Simulation summary

1. free-standing (001) slab of nonpolar orthorhombic (Pbcn) Hf0.5Zr0.5O2 with 6 cation layers, indices based on a 5.0 × 5.7 × 5.2 Å unit cell, layered Hf/Zr ordering, 2 adsorbed H2O per face, 28 Å² surface cell: r²SCAN+rVV10 (remark: not checked against measurements) deviation of the cation interplanar spacing d_1,2 from its bulk value (planes indexed from the surface, averaged over the two film surfaces) 0.2 %, deviation of the cation interplanar spacing d_2,3 from its bulk value (planes indexed from the surface, averaged over the two film surfaces) -0.1 %, deviation of the cation interplanar spacing d_3,4 from its bulk value (planes indexed from the surface, averaged over the two film surfaces) 0.1 %
2. hydroxylated α-cristobalite SiO2(101) (single silanols, 4.9 OH/nm²), C atom (in C6H17HfN2Se; bonded to 3 H and C; one of 2 alike) of the adsorbed product of the step O-Hf(NEtMe)3* + H2Se → O-Hf(NEtMe)2(SeH)* + HNEtMe (earlier: Hf(NEtMe)4 binds at O-H and loses NEtMe as HNEtMe), adsorption density 0.61 nm⁻²: HSE06 ΔSCF on r²SCAN+rVV10 geometries (remark: not checked against measurements; the product may have lower forms) BE(C 1s) − BE(C 1s of C bonded to 3 H and one C in Hf(NEtMe)4 gas) -0.43 eV